Nb$_5$Te$_4$ (I4/m)
functional: DFT-PBE
density of states within about 0.2 eV of the Fermi level: 0.589 states/eV per atom

TlPb (R-3m), (11-20) surface, 10.3 Å film
functional: DFT (LDA)
surface energy: 0.49 J/m2